{"formula": "Si0.5Ge0.5(100)-(2×1), with one H on each dimer atom", "case": "etch step H2O2(g) → H2O (near the surface, with no covalent bond to it) + O (on the site's own Ge and its neighbour Si), with the surface's Ge-Si (the named bond) parted (the first reaction of H2O2 near the Ge-Si dimer bond of (*Si)2(*SiH)GeH), near the site: one Si atom starts bonded to H at 1.49, Ge at 2.38, Ge at 2.39, Ge at 2.44 Å, 1.22 nm² cell", "xc": "r2SCAN+rVV10", "remark": "one random arrangement of the alloy", "O-O distance at the transition state (a bond that the reaction breaks) [Å]": 1.71, "lower bound on the transition state's imaginary frequency [cm-1]": 373}